Calculated properties

- Sb_Si at the coincidence interface of tetragonal MoSi2(110) with α-quartz SiO2(0001) terminated by O, 1 solute per 1.59 nm², 9:7 surface unit cell match, twist angle 19°, SiO2 strain 4.4% and 4%: RPBE (remark: not checked against measurements; an idealized interface, with no sites tried inside the SiO2; the partner has distorted) minimum segregation energy over all sites, relative to a substitutional site in bulk MoSi2 (negative if bound) -1.79 eV